Compound	System	Functional	Remark	Core-level Zn 2p binding-energy shift (relative to its element's mean in the defect-free film, highest of 15 sites where that is Zn) [eV]	Scatter (1σ) of the core-level Zn 2p binding-energy shift (over 15 sites where that is Zn) [eV]	Core-level Zn 2p binding-energy shift (relative to its element's mean in the defect-free film, mean over the 6 sites where it's bonded to 2 O) [eV]	Core-level Zn 2p binding-energy shift (relative to its element's mean in the defect-free film, mean over the 8 sites where it's bonded to 3 O) [eV]
reduced-density amorphous InGaZnO4 (ρ = 5.24 g cm⁻³)	metal with a share of the trapped electrons at an O vacancy (charge 0)	LAK ΔSCF on r2SCAN geometries	not checked against measurements; a learned potential made the glass; some sites aren't minima in HSE06; some sites include a lasting rearrangement of the glass	0.72	0.37	0.35	-0.10